First-principles data

Calculations on a surface W atom (bonded to 10 W, and to S of the adsorbate; 0.1 Å above the adsorbate-free surface's top heavy atom; one of 2 alike) beside intact adsorbed MeSH on adsorbate-free W (110) facet (coverage = 0.88/nm2) with PBEsol ΔSCF on r2SCAN+rVV10 geometries (remark: its lab check passed, but had no case like this; at best metastable, as a reacted form is lower) yield a binding energy of the W 4f7/2 photoemission line (zero at the Fermi level, calibrated using one measured line) of 31.21 eV and a ΔEB(W 4f7/2) relative to the substrate line of -0.18 eV.